DFT results

Crystal & Space group & Method & Remark & Result \\
\hline
hexagonal ZrAgIn & #187 & r2SCAN meta-GGA & - & interband ε2 (3 eV) 10; interband ε2 (5 eV) 12 \\
tetragonal Ba$_2$AgZn$_4$Ge$_3$ & #115 & r2SCAN meta-GGA & - & resistivity times mean free path along worst axis 41.4 ×10⁻¹⁶ Ω m² \\
orthorhombic ScSbTe$_3$ & #62 & r2SCAN+rVV10 shifted to the HSE06 gap & - & computed onset above band gap 0.18 eV; onset of direct absorption at 10 per μm 1.90 eV; direct absorption at 589 nm 25 per μm; efficiency of an ideal solar cell 0.5 μm thick by direct absorption 28.8 % \\
orthorhombic Ti$_3$CoIr$_2$GaAl$_2$ & #38 & r2SCAN meta-GGA & - & mean Bader basin volume (Ti) 9.7 Å³; mean Bader basin volume (Co) 21.1 Å³; mean Bader basin volume (Ir) 25.6 Å³; mean Bader basin volume (Ga) 14.6 Å³; mean Bader basin volume (Al) 7.5 Å³ \\
Tl2CeSbS4 & Imma & r2SCAN+rVV10 & - & formation energy -1.00 eV per atom \\
Y3Mg7Ru & P63/mmc & r2SCAN meta-GGA & - & mean Bader basin volume (Y) 20.0 Å³; mean Bader basin volume (Mg) 25.8 Å³; mean Bader basin volume (Ru) 32.2 Å³ \\
Rb3MoF6 & P21/c & r2SCAN+U & - & electron density of states mass 0.33 m_e; effective density of conduction states at 300 K 4.7e+18 per cm³; distance to the next conduction band of its spin 1.14 eV; distance to the conduction bottom of the other spin 0.17 eV; hole density of states mass 29 m_e; effective density of valence states at 300 K 4e+21 per cm³ \\
rhombohedral BaMgAgAl & #160 & r2SCAN meta-GGA & - & width of hyperbolic range 0.00 eV; mean interband ε2 from 800 to 2500 nm 32 \\
ErHg2 & P6/mmm & r2SCAN meta-GGA & - & reflectance (450 nm) 46 %; reflectance (550 nm) 52 %; reflectance (633 nm) 57 %; reflectance (650 nm) 57 % \\
rhombohedral MgZrO$_3$ (magnesium zirconate) & #161 & r2SCAN shifted to the HSE06 gap & - & refractive index at 589 nm (across c) 1.99; refractive index at 589 nm (along c) 1.93 \\
Ta3Ge2 & P4/mbm & r2SCAN meta-GGA & - & field gradient Vzz (Ge) 6.41 ×10²¹ V/m²; field gradient's asymmetry (Ge) 0.40; quadrupole coupling size (Ge) 30.4 MHz; highest NQR line (Ge) 5.00 MHz \\
Mg5Pd2Zn & Pbam & r2SCAN meta-GGA & - & volume 17.3 Å³ per atom \\
monoclinic Y$_6$As$_5$Se & #12 & r2SCAN meta-GGA & - & mean Bader basin volume (Y) 15.6 Å³; mean Bader basin volume (As) 33.7 Å³; mean Bader basin volume (Se) 32.4 Å³ \\
orthorhombic HfPd$_6$Ge & #65 & r2SCAN meta-GGA & - & colour CIELAB (L*) 80; colour CIELAB (a*) 1; colour CIELAB (b*) -3; colour CIELAB (C*) 3 \\
orthorhombic C$_6$H$_8$MnO$_4$S$_2$ & #18 & r2SCAN+rVV10 & - & hole density of states mass 12 m_e; effective density of valence states at 300 K 1.1e+21 per cm³; distance to the next valence band of its spin 0.01 eV \\
cubic Co$_{25}$Al$_4$ & #217 & r2SCAN+SOC & - & orbital moments (spins along a, Al) -0.003 μB \\
orthorhombic Hf$_5$Ru$_6$Sb & #71 & r2SCAN meta-GGA & - & unscreened plasma energy of free electrons 2.84 eV; least unscreened plasma energy over polarisations 2.25 eV; lowest plasmon 15.05 eV; sunlight absorbed by an opaque piece 50 %; daylight through a 10 nm film 21 %; width of hyperbolic range 0.00 eV \\
AgV2S4 & C2/m & r2SCAN meta-GGA & - & electrons per atom (filled shells, Ag 4d) 9.8; band centre from the Fermi level (filled shells, Ag 4d) -3.83 eV; electrons per atom (filled shells, V 3d) 3.7; band centre from the Fermi level (filled shells, V 3d) -2.54 eV; electrons per atom (filled shells, S 3p) 4.6; band centre from the Fermi level (filled shells, S 3p) -3.62 eV \\
tetragonal YAg$_6$Si$_2$ & #123 & r2SCAN meta-GGA & - & plasma frequency 5.09 eV; rms Fermi velocity 7.46 ×10⁵ m/s; resistivity times mean free path 15.0 ×10⁻¹⁶ Ω m²; lowest plasma frequency 4.90 eV; highest plasma frequency 5.46 eV; resistivity times mean free path along best axis 13.3 ×10⁻¹⁶ Ω m² \\
orthorhombic V$_5$WMo$_2$ & #55 & r2SCAN meta-GGA & - & electrons per atom (filled shells, V 3d) 3.9; band centre from the Fermi level (filled shells, V 3d) -1.64 eV; electrons per atom (filled shells, W 5d) 5.1; band centre from the Fermi level (filled shells, W 5d) -2.31 eV; electrons per atom (filled shells, Mo 4d) 5.4; band centre from the Fermi level (filled shells, Mo 4d) -2.27 eV \\
tetragonal AgBePO$_4$ & #82 & r2SCAN meta-GGA & - & field gradient Vzz (Ag) 5.92 ×10²¹ V/m²; field gradient's asymmetry (Ag) 0.00; field gradient Vzz (Be) 0.00 ×10²¹ V/m²; field gradient Vzz (P) -0.24 ×10²¹ V/m²; field gradient's asymmetry (P) 0.00; field gradient Vzz (O) 9.25 ×10²¹ V/m² \\
orthorhombic SrGa$_4$O$_7$ & #31 & r2SCAN meta-GGA & - & gap slope with pressure 14.7 meV/GPa; computed gap slope with log volume -0.54 eV; computed least direct gap slope with log volume -0.37 eV; hydrostatic bulk modulus 36.9 GPa \\
InMoSbO6 & P42nm & r2SCAN meta-GGA & - & elastic constant (C11) 261 GPa; elastic constant (C12) 182 GPa; elastic constant (C13) 157 GPa; elastic constant (C33) 417 GPa; elastic constant (C44) 84.5 GPa; elastic constant (C66) 192 GPa \\
cubic TiFeNiSn & #216 & r2SCAN meta-GGA & - & absorption of a small sphere in water (400 to 700 nm) 11 μm²/μm³; absorption of a small sphere in water (700 to 1350 nm) 5.7 μm²/μm³ \\
rhombohedral BaSn(IO$_3$)$_6$ & #146 & r2SCAN meta-GGA & - & electrons per atom (filled shells, Ba 5p) 6.0; band centre from the valence band top (filled shells, Ba 5p) -10.37 eV; electrons per atom (filled shells, Sn 5s) 0.6; band centre from the valence band top (filled shells, Sn 5s) -7.25 eV; electrons per atom (filled shells, Sn 5p) 0.9; band centre from the valence band top (filled shells, Sn 5p) -4.78 eV \\
triclinic C$_3$H$_4$KN$_3$OS$_3$ & #2 & r2SCAN+rVV10 & - & gap slope with pressure -100 meV/GPa; computed gap slope with log volume 1.66 eV; computed least direct gap slope with log volume 1.66 eV; hydrostatic bulk modulus 16.6 GPa \\
monoclinic Sc$_2$Ti$_4$Cu$_3$N$_3$ & #15 & r2SCAN meta-GGA & - & electrons per atom (filled shells, N 2p) 4.1; band centre from the Fermi level (filled shells, N 2p) -5.10 eV \\
monoclinic V$_2$Rh$_5$Pt$_5$ & #12 & r2SCAN meta-GGA & metallic, and in good metals electrons carry most of the heat & bulk over shear modulus 2.00; longitudinal sound speed 5.42 km/s; transverse sound speed 2.97 km/s; mean sound speed 3.31 km/s; Debye temperature 407 K; minimum lattice thermal conductivity 1.1 W/(m K) \\
hexagonal LaIr$_3$Al$_2$ & #191 & r2SCAN meta-GGA & - & mean Bader basin volume (La) 20.4 Å³; mean Bader basin volume (Ir) 24.7 Å³; mean Bader basin volume (Al) 5.4 Å³ \\
tetragonal Ti$_3$Fe$_2$ & #123 & r2SCAN meta-GGA & - & colour CIELAB (L*) 80; colour CIELAB (a*) 0.00; colour CIELAB (b*) 0.00; colour CIELAB (C*) 0.00 \\
Ca2NiCu & R3m & r2SCAN+rVV10 & - & reflectance (450 nm) 52 %; reflectance (550 nm) 49 %; reflectance (633 nm) 51 %; reflectance (650 nm) 53 % \\
alpha-CoV2O6 & C2/m & r2SCAN+U & - & hole mass (along b) 7.8 m_e; hole mass (at 8° from [10−1]) 17 m_e; hole mass (at 11° from [101]) 32 m_e \\